## OH-covered SiO₂ (0001) surface (α-quartz model) with 9.7 silanediol-type hydroxyls per nm², counted as OH, etch step (*O)SiF3 + HCl(g) → *OH + SiClF3(g) (HCl breaking the last Si-O back bond; once the site has reacted with 1 HF), 1.44 nm² supercell
r2SCAN+rVV10 results
length of the new O-H bond in the product: 0.98 Å